{"formula": "reaction Ni(CH2CHCH2)2* → Ni(CH2CHCH2)* + CH2CHCH2* on Ni-terminated δ-Ni2Si(100) (axes b < a < c) precovered with 5.7 Cl per nm²", "case": "1.05 nm² cell", "xc": "rev-vdW-DF2", "remark": "the saddle has no imaginary mode on a rigid slab; close to its periodic image, so may depend on the cell's size", "r(Ni···C) of the scissile bond in the transition structure [Å]": 2.62, "transition-state net Bader charge of the adsorbate [e]": -0.32, "E_ZPE(TS) − E_ZPE(IS) [eV]": 0.00}